compound & symmetry & functional & remark & theoretical band gap [eV] \\
\hline
Cu$_{2}$InGaSe$_{4}$ & I$\bar{4}$, no. 82 & HSE06 & - & 1.08 \\
RuPd$_{3}$P$_{5}$ & Pc, no. 7 & r²SCAN+rVV10 & - & 0.00 \\
Sr$_{2}$SbI & R$\bar{3}$m, no. 166 & HSE06 & - & 1.81 \\
KNbMoO$_{6}$ & Cc, no. 9 & HSE06 & - & 4.13 \\
YZn2MoO6 & C2/m & r²SCAN & - & 0.70 \\
Mo$_{2}$CoNiPt$_{3}$ & C2/m, no. 12 & r²SCAN & - & 0.00 \\
CdI$_{2}$Cl$_{3}$ & P$\bar{1}$, no. 2 & HSE06 & - & 1.75 \\
TaSi & C2/m, no. 12 & r²SCAN & - & 0.00 \\
Cu$_{2}$(SeO$_{4}$)F$_{2}$ & Ccce, no. 68 & r²SCAN+rVV10 & - & 1.85 \\
NiTa2O6 & P42/mnm & r²SCAN & - & 2.78 \\
MnWN$_{2}$ & R3m, no. 160 & HSE06 & - & 0.95 \\
InGe$_{3}$N$_{3}$ & P6$_{3}$mc, no. 186 & r²SCAN & - & 0.00 \\
CaMg$_{4}$Te$_{5}$ & I$\bar{4}$, no. 82 & HSE06 & - & 3.42 \\
TbMnAsTe & Pmmn, no. 59 & HSE06 & 4f levels left out & 0.61 \\
LaCoInO$_{5}$ & R$\bar{3}$, no. 148 & r²SCAN+U & - & 1.15 \\
V4Si & C2/c & r²SCAN & - & 0.00 \\